Simulation summary

formula & case & theory & remark & base-10 logarithm of the forward reaction rate constant in s⁻¹ at 200 °C & base-10 logarithm of the forward reaction rate constant in s⁻¹ at 300 °C & base-10 logarithm of the forward reaction rate constant in s⁻¹ at 400 °C & base-10 logarithm of the per-site reverse rate constant in s⁻¹ at 300 °C and unit coverages & common logarithm of the reaction probability per surface collision from the gas phase at 300 °C, layer blocking not included \\
\hline
HCOOH(ads) → CHOH(ads) + O(ads) on Ru(0001) at a F precoverage of 11.8 nm⁻² & slab cell with a surface area of 1.02 nm² & harmonic transition-state theory on r2SCAN+rVV10//rev-vdW-DF2 & the same calculation in rev-vdW-DF2 missed its lab check on clean surfaces' barriers & -4.2 & -1.4 & 0.6 & 8.0 & -6.1 \\